fcc rhenium by PBEsol => mean density of states in a window of roughly ±0.2 eV centred on EF 0.837 states/eV per atom, mean Fermi velocity ⟨vF⟩ 7.450 10⁵ m/s
antiperovskite MgCNi3, (001) biaxial strain, ε = -2% by LDA => mean density of states in a window of roughly ±0.2 eV centred on EF 0.824 states/eV per atom, strain energy per atom 11.76 meV per atom, average in-plane normal stress (+ tensile, − compressive) -9.307 GPa
TiVSiGe in Cmm2, orthorhombic by PBEsol => mean density of states in a window of roughly ±0.2 eV centred on EF 0.665 states/eV per atom, mean Fermi velocity ⟨vF⟩ 3.077 10⁵ m/s, direction-averaged Drude plasma frequency 4.401 eV, bulk resistivity × MFP, directional mean 10.59 10⁻¹⁶ Ω m²
C15 SrIr2 by LDA => mean density of states in a window of roughly ±0.2 eV centred on EF 0.981 states/eV per atom